r2SCAN with HSE06's opening gives a-SiO2/largely crystalline HfO2 with a layer of PO_x at an areal cation density of 10.9×10¹⁴/cm² (remark: a learned potential made the glass; this method failed its lab check) a computed slab gap of 4.353 eV.

r2SCAN with HSE06's opening gives amorphous SiO2/largely crystalline HfO2 with an oxide layer of 75% Ta and 25% Ga (remark: a learned potential made the glass) a computed slab gap of 4.807 eV.

r2SCAN with HSE06's opening predicts that amorphous SiO2/largely crystalline HfO2 with a mixed oxide layer of 50% Be and 50% In (remark: a learned potential made the glass) has a computed slab gap of 4.292 eV.

r2SCAN with HSE06's opening gives amorphous SiO2/largely crystalline HfO2 with an oxide layer of 50% Ce and 50% Te (remark: a learned potential made the glass) a computed slab gap of 2.712 eV.

r2SCAN with HSE06's opening gives amorphous SiO2/largely crystalline HfO2 with a mixed oxide layer of 50% Sc and 50% V (remark: a learned potential made the glass) a computed slab gap of 3.226 eV.

r2SCAN with HSE06's opening predicts that amorphous SiO2/largely crystalline HfO2 with an oxide layer of 75% In and 25% Ta (remark: a learned potential made the glass) has a computed slab gap of 4.050 eV.

r2SCAN with HSE06's opening predicts that amorphous SiO2/largely crystalline HfO2 with an oxide layer of Tl, at 10.9×10¹⁴ cations/cm² (remark: a learned potential made the glass; this method failed its lab check) has a computed slab gap of 3.145 eV.

r2SCAN with HSE06's opening predicts that amorphous SiO2/largely crystalline HfO2 with a mixed oxide layer of 50% Sr and 50% Y (remark: a learned potential made the glass) has a computed slab gap of 4.826 eV.

r2SCAN with HSE06's opening predicts that amorphous SiO2/largely crystalline HfO2 with a mixed oxide layer of 75% Gd and 25% Dy (remark: a learned potential made the glass; 4f levels left out) has a computed slab gap of 4.903 eV.

r2SCAN with HSE06's opening predicts that amorphous SiO2/largely crystalline HfO2 with an oxide layer of 75% Y and 25% Sc (remark: a learned potential made the glass) has a computed slab gap of 4.952 eV.

r2SCAN with HSE06's opening predicts that amorphous SiO2/largely crystalline HfO2 with a mixed oxide layer of 75% Al and 25% Ce (remark: a learned potential made the glass) has a computed slab gap of 2.729 eV.

r2SCAN with HSE06's opening gives amorphous SiO2/largely crystalline HfO2 with a mixed oxide layer of 75% Eu and 25% Ga (remark: a learned potential made the glass; 4f levels left out) a computed slab gap of 4.919 eV.